Within LDA, RbLi2InBrCl5 in P1 (remark: doubtful: it includes the strain energy of another functional's geometry) is found to have a mixing enthalpy with respect to R-3 RbLi2InCl6 and R-3 RbLi2InBr6 of 0.141 meV per atom.